Calculated properties

At the LDA level, NbNiSn in F-43m shows an energy of formation of -0.22 eV/atom.

At the r2SCANh level, YScN2 in Pmmn (+1.5% biaxial strain in the (001) plane, other dimensions held) shows a theoretical smallest direct gap of 1.088 eV.

At the HSEsol level, cubic hafnium copper sulfide (HfCu3S4) in #215 shows a theoretical band gap of 0.00 eV.

According to HSE06, rhombohedral Sn6CSi3 in #160 (remark: doubtful: this method may have relaxed the cell to another structure than the given one) has a density of states within about 0.2 eV of the Fermi level of 0.218 states/eV per atom.

According to HSE06, Zn3Y6Al2In in Immm has an energy of formation of -0.49 eV/atom.

According to PBEsol, trigonal lithium barium strontium antimonide (Li2BaSrSb2) in #164 has an energy of formation of -0.97 eV/atom.

According to r2SCAN+rVV10, trigonal Mo4S3SeTe4 in #156 has an elastic constant C44 of 14.84 GPa and a Poisson's ratio (Hill average) of 0.204.

At the GW (G0W0@HSE06) level, monoclinic AgSbO3 in #12 shows a theoretical band gap of 2.34 eV. When AgSbO3 (phase not stated) is measured, the band gap is 2.4 eV.

According to r²SCAN, trigonal barium radium palladium oxide (BaRaPd2O6) in #156 has a volume of 15.5 Å³/atom.

According to r²SCAN, Co4PtNi in P6/mmm (at 6 GPa) (remark: without LO-TO splitting) has a top optical phonon of 305 cm-1.

At the r2SCAN+rVV10 level, tetragonal Ti3MoCuNi intermetallic in #139 shows a volume of 14.3 Å³/atom.

At the PBEsol level, tetragonal MgBeGe2P4 in #82 shows a theoretical smallest direct gap of 1.198 eV.

At the HISS level, tetragonal sodium indium oxide (NaInO2) in #122 (remark: doubtful: it relaxed to a cell whose proportions differ from the given one's by over 8%) shows a theoretical smallest direct gap of 3.940 eV. Measurements on NaInO2 (R-3m) find a band gap of 3.9 eV (powder).

According to PBEsol, hexagonal InBr2I in #194 has an energy of formation of -0.48 eV/atom.

At the Hartree-Fock level, rhombohedral sodium platinum selenide (NaPt2Se3) in #166 (remark: doubtful: it relaxed to a cell whose proportions differ from the given one's by over 8%) shows a theoretical band gap of 7.18 eV.

According to PBEsol, orthorhombic IrSbS in #29 has a lowest optical phonon at the zone centre (negative if imaginary) of 106.8 cm⁻¹, a mean lattice thermal conductivity at 300 K of 25.34 W/(m K) and a mean lattice thermal conductivity at 300 K with a single isotope of each element of 25.82 W/(m K).